{"compound": "uncovered (110) face of tungsten", "system": "F atom (bonded to 3 W of the surface; one of 2 alike) of reacted NF3 (split into N (on W) and 3 × F (on W)), adsorbed at a surface density of 0.88 × 10¹⁴ per cm²", "method": "r2SCAN+rVV10", "remark": "other products may be lower", "shortest bond length F-W (to the surface) [Å]": 2.12, "longest bond length F-W (to the surface) [Å]": 2.31, "height above the adsorbate-free surface's top heavy atom [Å]": 1.5}